Computed values

reaction Ru(dmpd)2* + O* → Ru(dmpd)* + CH3C(CH2)CHC(CH2)(CH3)O* on Ru(10-15), dmpd: 2,4-dimethylpentadienyl | r2SCAN+rVV10//rev-vdW-DF2 (remark: the same calculation in rev-vdW-DF2 missed its lab check; a much lower path may exist; only an estimate, as no saddle converged) | ΔE‡ from the separately adsorbed reactants 2.87 eV
Sb atom adsorbed on free-standing graphene containing a divacancy with 4 O-for-C substitutions around its edge, transition-state structure for through-plane migration across the sheet | r2SCAN+rVV10 | perpendicular distance from the mid-plane of the sheet 0.04 angstrom | Bader effective charge of Sb, positive for electron loss 1.33 e | local magnetic moment on the Sb atom from Hirshfeld partitioning 0.28 Bohr magnetons | net spin magnetization 1 Bohr magnetons | nearest-neighbor Sb–C distance 2.05 angstrom | nearest-neighbor Sb–O distance 2.06 angstrom
wurtzite-structure Al0.67Sc0.33N with 12.5% cation-site occupancy by hafnium and 4.17% charge-compensating metal-site vacancies, fully relaxed Al24Sc16Hf6N48 supercell, one special quasi-random structure | DFT-HSE06 (remark: the same calculation in r2SCAN+rVV10 missed its lab check) | ε∞ perpendicular to c 5.05 | ion-clamped dielectric constant parallel to c 5.38
InGaZnO4 in the amorphous state, Zn atom (neighbours O at 1.96, 2.08 and 2.12 Å; H at 1.62 Å; nearest metal Zn at 2.88 Å; 1.62 Å from the defect) at an O vacancy holding one H (charge -1; as H on metal; the missing O was bonded to 1 In, 1 Ga and 1 Zn; nearest metals Ga at 1.4 Å, In at 1.7 Å, Zn at 2.2 Å, Zn at 3.3 Å and In at 3.5 Å) | LAK on r2SCAN geometries (remark: such values missed their lab check; a learned potential made the glass; metals trap two of the electrons, and in HSE06 such forms are almost never as stable as charge +1) | ⁶⁷Zn quadrupole coupling constant (C_Q) 21.9 MHz | EFG asymmetry parameter η 0.14
reaction Mo((CH3)3CN)2(N(CH3)2)2* → Mo((CH3)3CN)2(CH3NCH2)(N(CH3)2)* + H* on Mo(110) precovered with 1.1 (CH3)3CN per nm², 1.75 nm² of surface per periodic cell | rev-vdW-DF2 | C-H bond length in the transition state (breaking bond) 1.59 angstrom | ν_imag of the transition state (magnitude, slab frozen) 930 cm⁻¹ | q_ads(TS), net Bader charge -1.85 e | zero-point energy correction to the forward activation energy -0.14 eV
bare monoclinic HfO2(-111), surface O atom (bonded to 2 Hf, and to Si of the adsorbate; 0.1 Å above the adsorbate-free surface's top heavy atom) beside reacted SiCl4 (split into Cl3Si (on Hf and O) and Cl (on Hf)), coverage 0.76 per nm² | r2SCAN on r2SCAN+rVV10 geometries (remark: other products may be lower) | O Bader charge (ground state) -1.51 e | atoms-in-molecules (AIM) charge on O with the core vacancy present and its charge counted -0.88 e
*Al(C2H5)F → *Al(C2H5) + *F on the Al/Ir-terminated IrAl(110) facet | harmonic transition-state theory on optB88-vdW//rev-vdW-DF2 (remark: the same calculation in rev-vdW-DF2 missed its lab check on barriers) | base-10 logarithm of the forward reaction rate constant in s⁻¹ at 200 °C 4.0 | base-10 logarithm of the forward reaction rate constant in s⁻¹ at 300 °C 5.6 | base-10 logarithm of the forward reaction rate constant in s⁻¹ at 400 °C 6.7 | lg(k_rev/s⁻¹) at 300 °C, site-normalised, unit coverages 12.3
amorphous InGaO_x (In/Ga = 1/2), H atom (neighbours Ga at 2.04 Å (which has 4 O); nearest O at 2.29 and 2.36 Å) with the most spin in its sphere at interstitial H (charge 0; as H on metal; nearest metals Ga at 2.0 Å, Ga at 2.7 Å, Ga at 2.8 Å, Ga at 3.0 Å and Ga at 3.1 Å) | LAK on r2SCAN geometries (remark: a learned potential made the glass; this form is never the stable one in HSE06) | Fermi contact term of the ¹H hyperfine interaction 1273 MHz | ¹H A-tensor principal value (smallest by absolute value) 1266 MHz | ¹H hyperfine coupling tensor principal component (intermediate in magnitude) 1269 MHz | largest-magnitude eigenvalue of the ¹H hyperfine matrix 1283 MHz
aqueous Si–Si hydrolysis of the silicon model cluster SiH2(OH)–SiF3, microsolvated by 3 additional waters, in pure water, associative channel, not the lowest located | r2SCAN-D4/SMD//B3LYP-D4 (remark: this method missed its lab check; the vibrations don't confirm a saddle) | largest free energy barrier at 25 °C measured from the reactants or any preceding minimum 58.9 kJ mol⁻¹
alpha-cristobalite SiO2 (101) surface carrying 4.9 × 10¹⁴ single silanols/cm², band of the antisymmetric Si-C stretch of CH3 bonded to Si (mixed with the rock of CH3 bonded to Si; skeletal bend at Si bonded to two C, N and O; one mode per cell) at the reacting site after the step O-H* + SiMe2(NMe2)2 → O-SiMe2(NMe2)* + HNMe2, cell covering 1.6 square nanometres | DFT-PBEsol (remark: not checked against measurements; the product may have lower forms; rough, from few k-points) | IIR per cell (in-plane, x + y) 110 km/mol
hydroxylated α-Al2O3(1-102) substrate with 4.1 × 10¹⁴ terminal and 4.1 × 10¹⁴ bridging OH groups per cm², surface O atom (bonded to 4 Al; 3.5 Å below the surface's top heavy atom; O-Al 1.83 to 2.13 Å; one of 5 alike) | r2SCAN ΔSCF on r2SCAN+rVV10 geometries | O 1s BE (vs. E_vac, one-point calibration to experiment) 535.55 eV | O 1s BE shift from the substrate signal -0.27 eV | ΔBE_initial(O 1s) vs. substrate peak -0.29 eV | final-state contribution to the O 1s core-level shift relative to the substrate peak 0.02 eV
amorphous Ga2O3, O atom (bonded to 3 Ga at 1.83 to 1.91 Å) (the higher in coupling of 2 such), defect-free, quenched sample 2 | LAK on r2SCAN geometries (remark: such values missed their lab check; a learned potential made the glass) | ¹⁷O C_Q 5.85 MHz
amorphous In-Ga-Zn-O (In:Ga:Zn = 1:3:6), Ga atom (bonded to 4 O at 1.79 to 1.93 Å), pristine structure from quench run 1 | LAK on r2SCAN geometries (remark: such values missed their lab check; a learned potential made the glass) | NQCC C_Q for Ga-71 21.5 MHz
fluorine-terminated m-ZrO2(-111) with a F surface density of 18.0 nm⁻², ligand transfer F* + Ga(NMe2)3 → NMe2* + GaF(NMe2)2, which hands NMe2 to a top Zr atom (originally bonded to 5 F and 3 O), simulation cell with a 1.33 nm² cross-section parallel to the surface | r2SCAN+rVV10 (remark: the starting site has a lower form; the surface is metastable, as it has a lower form) | zero-point energy correction to the activation barrier, relative to the adsorbed state -0.04 eV | ZPE(TS) − ZPE(separated reactants) 0.04 eV | ZPE correction to the adsorption energy before reaction 0.08 eV | change in zero-point energy from the separated reactants to the separated products 0.01 eV
the intermediate in the aqueous oxidation of the Ge-Si bond of GeH(SiH3)F-SiH3 (a cluster model of SiGe) by peracetic acid, 3 further explicit waters, etchant at 1 mol/L, multistep oxidation; at this point: with the bond whole | ωB97M-V/SMD//B3LYP-D4 | Wiberg index of the scissile Ge–Si bond to the leaving group 0.87 | net atomic charge of the germanium centre from intrinsic atomic orbitals 0.44 e | leaving-silicon IAO charge 0.61 e
gas-phase electron-impact dissociative ionization TeOF2 + e⁻ → F⁺ + TeOF + 2e⁻ | PBE0-D3(BJ)//ωB97X-D3(BJ) (remark: not checked against measurements) | thermodynamic threshold (T = 0 K) 21.39 eV
amorphous In-Ga-Zn-O (In:Ga:Zn = 1:3:2), Zn atom (neighbours O at 1.91, 2.00 and 2.04 Å; nearest metal In at 3.05 Å; 1.99 Å from the defect) at an O vacancy (charge +1; the missing O was bonded to 1 In and 2 Zn; nearest metals In at 2.0 Å, Zn at 2.0 Å, Zn at 2.5 Å, In at 3.4 Å and In at 3.4 Å) | HSE06 on r2SCAN geometries (remark: not checked against measurements; a learned potential made the glass; the isotropic part lacks core polarization; this form is never the stable one in HSE06) | isotropic ⁶⁷Zn hyperfine coupling constant 136 MHz | ⁶⁷Zn hyperfine principal value (smallest in magnitude) 130 MHz | intermediate-magnitude ⁶⁷Zn A-tensor principal component 131 MHz | ⁶⁷Zn hyperfine principal value (largest in magnitude) 148 MHz
SiH4 adsorbate on a bare β-Si3N4(0001) slab, intact molecule, surface coverage 0.67 nm^-2 | r2SCAN+rVV10 (remark: the surface is metastable, as it has a lower form; at best metastable, as a reacted form is lower in r2SCAN+rVV10) | substrate deformation energy E_def,sub 0.18 eV | adsorbate distortion energy 0.25 eV | interaction energy between the distorted adsorbate and distorted surface -1.41 eV | nonlocal dispersion contribution to the adsorption energy -0.20 eV | ΔE_ZPE on adsorption 0.08 eV | highest adsorbate harmonic frequency 2336 cm⁻¹
t-HfO2:Bi (P42/nmc) with 6.25% Bi on the cation sublattice and 1.56% charge-compensating V_O on the O sublattice, fully relaxed Hf30Bi2O63 supercell, one special quasi-random structure | DFT-PBEsol (remark: not checked against measurements; the tetragonal cell is distorted, and is tetragonal only on average) | shortest lattice parameter of the pseudocubic cell 5.090 angstrom | bpc (apc ≤ bpc ≤ cpc) 5.099 angstrom | largest pseudocubic lattice parameter 5.163 angstrom
aqueous complexation reaction [RuO(H2O)5]2+ + H2O2 = [Ru(HO2)(OH)(H2O)4]2+ + H2O, ligand, in any protonation state: peroxide | LC-ωPBE-D3(BJ)/SMD//B3LYP-D4 with no outer waters (remark: not checked against measurements, and ωB97M-V/SMD's mean absolute error on binding constants is 8.1 log units) | log10(Keq) at T = 25 °C 1.9
the product complex of the gas-phase ligand exchange Pt(CH3)2(cod) + AlCl3 → Pt(CH3)(cod)Cl + Al(CH3)Cl2, singlet; cod: 1,5-cyclooctadiene | ωB97X-D3(BJ) | entropy relative to the separated reactants at 298 K and 1 bar -164.3 J/(mol K) | d(Pt–Cl) of the additional bond between the reactants 3.13 angstrom | order of the additional platinum-chlorine bond between the two reacting species from Mayer analysis 0.17 | Hirshfeld partial charge summed over the first reactant's atoms 0.27 e
one In atom on free-standing monolayer 1T-PtS2 with two S vacancies, one in each face and as close as they can be | RPBE on r2SCAN+rVV10 geometries (remark: the same calculation in r2SCAN+rVV10 missed its lab check; the empty opening is metastable) | binding energy at the most stable site, relative to the free atom (positive = bound) 2.27 eV | energy at the top of the pass-through barrier, relative to the atom far from the sheet -0.37 eV | relative energy of the deepest site (zero: adatom on pristine sheet) -1.31 eV | relative energy of the pass-through transition state (zero: adatom on pristine sheet) 0.60 eV
reaction In(NH3)(g) + e⁻ → In⁻(g) + NH3(g) | r2SCAN-D4//ωB97X-D3(BJ) (remark: not checked against measurements; an atom's spin-orbit lowering may be too small) | thermodynamic threshold (T = 0 K) -0.13 eV
free-standing (0001) film of 2 cation layers cut from hexagonal (P-3m1) La2O3, indices defined for lattice constants 3.9, 3.9, 6.1 Å, nothing adsorbed | r2SCAN+rVV10 (remark: not checked against measurements) | vertical distance from cation layer 1 to cation layer 2, counted from the surface and averaged over the upper and lower faces 2.984 angstrom
wurtzite GaN, Ga-site Ba, q = -1, defect density 1×10²⁰ cm⁻³, RTA at 300 K, without phonon-carrier scattering | r2SCAN + T-matrix and Boltzmann transport (remark: this method missed its lab check on dopants that give free carriers; the defect's scattering is probably a little low) | frequency below which phonons carry 50% of the heat 3.3 THz | phonon mean free path (MFP) at which cumulative κ reaches 50% of the total 120 nm
Sr in place of Hf at the 180° domain wall on (100) in polar orthorhombic (Pca21) HfO2, with the tetragonal pattern kept and the polar layers in register, charge -2, defect at (0, 0, 0) of the non-polar parent's cell, one defect per 51 Å² of wall, wall moving with oxygen staying in its cation tetrahedron | PBEsol on r2SCAN+rVV10 geometries (remark: not checked against measurements; depends on the cell's width) | pristine-wall migration barrier for the same area of wall 0.321 eV
isolated neutral C–Ga atom pair, lowest-energy state found, classical scattering from the repulsive branch, as a function of c.m. collision energy | scalar-relativistic CCSD(T) (remark: not checked against measurements) | momentum transfer cross-section σmt at a collision energy of 100 eV 2.12 Å² | momentum transfer cross-section σmt at a collision energy of 300 eV 1.15 Å² | momentum transfer cross-section σmt at a collision energy of 1000 eV 0.547 Å² | momentum transfer cross-section σmt at a collision energy of 3000 eV 0.226 Å²
lutetium-doped wurtzite GaN (8.33% of cation sites), film orientation (0001), biaxial strain -2%, one Ga44Lu4N48 SQS, switching path: uniform, via layered hexagonal | r2SCAN+rVV10 (remark: not checked against measurements) | ferroelectric switching barrier 614.2 meV per formula unit | end-point energy difference of the switching path (final minus initial) at fixed dopant arrangement 0.1 meV per formula unit | half of the polarisation reversal 2P_s along the c-axis 137.5 μC cm⁻²
reaction MoCl4(gas) + 8 SiH3Cl(gas) ⟶ MoSi2(solid) + 6 SiCl2(gas) + 12 H2(gas) | r2SCAN+rVV10//rev-vdW-DF2 (remark: this method missed its lab check, putting depositions too far uphill) | ΔE_elec of reaction 5.83 eV | reaction free energy at 200 °C with each gas at 1 bar 0.10 eV | reaction free energy at 300 °C with each gas at 1 bar -0.95 eV | reaction free energy at 400 °C with each gas at 1 bar -2.02 eV
bare Co(0001) slab, reaction C6H6N* + H2O → aniline + OH* at a full inhibitor layer of aniline (bound by aniline → C6H6N* + ½ H2; 2.0 per nm²), 1.47 nm² supercell, gas pressure 10 Pa | transition-state theory on rev-vdW-DF2//r2SCAN+rVV10 (remark: r2SCAN+rVV10 missed its lab check on layers' densities and losses; an unconfirmed saddle; includes a rearrangement of the surface; the loss may only thin the layer; the reference surface isn't in its lowest form; the saddle covers only part of the step; the top comes before the co-reactant splits; with estimated vibrations) | log10 of the site-normalized net reaction rate in s⁻¹ at 150 °C, with competing channels neglected -1.2 | log10 of the site-normalized net reaction rate in s⁻¹ at 250 °C, with competing channels neglected 0.3 | log10 of the site-normalized net reaction rate in s⁻¹ at 350 °C, with competing channels neglected 1.4 | log10 of the site-normalized net reaction rate in s⁻¹ at 450 °C, with competing channels neglected 2.1
planar-constrained hexagonal h-GaN with 16.7% of the cations replaced by Lu, in-plane lattice fixed to that of wurtzite (0001) at +2% biaxial strain, one Ga40Lu8N48 special quasirandom structure | r2SCAN+rVV10 (remark: not checked against measurements) | a lattice parameter 3.330 angstrom | c lattice parameter 4.847 angstrom
interstitial proton attached to O at the 180° domain wall lying in the (010) plane of the polar o-phase (Pca2₁) of ZrO2, unflipped tetragonal distortion, zero polar-layer shift across the wall, q = +1, defect at x = 0.25, y = 0.75, z = 0.25 of the nonpolar parent cell, 3-fold O site, areal density 1/(54 Å²) on the wall | PBEsol on r2SCAN+rVV10 geometries (remark: not checked against measurements; the proton changes its anion as the wall passes; the wall slides freely from some places; a lower form on the path isn't counted; uncorrected for its images' field, which can attract the wall) | binding energy between defect and domain wall, Eb > 0 for attraction -0.008 eV